## diamond-cubic Ge (space group Fd-3m), Bi on Ge's site next to Si on Ge's site, at the measured lattice, charge +1, C3v symmetry
RPBE results
mean Si–Ge distance over 3 neighbors of the defect Si atom in a 64-site cell with one k-point: 2.383 Å